Simulation summary

According to r2SCAN+rVV10, the band of the symmetric Hf-N stretch of N bonded to two C and Hf (mixed with the rock of CH3 bonded to N; symmetric N-C stretch of CH3 bonded to N; one mode per cell) at the reacting site after the step Zn-O-H* + Hf(NMe2)4 → Zn-O-Hf(NMe2)3* + HNMe2 (earlier: ZnMe2 binds at O-H and loses Me as CH4, then H2O replaces the grafted group's Me with OH, releasing CH4) on alpha-cristobalite SiO₂ (101) surface carrying 4.9 × 10¹⁴ single silanols/cm² (lateral cell size 1.6 nm²) (remark: the product may have lower forms) has an average interatomic distance in the bonds that stretch of 2.035 Å, a bond-projected interatomic force constant in Cartesian coordinates of 18.7 eV/Å² and a share of the assigned vibration in the band of 44 %.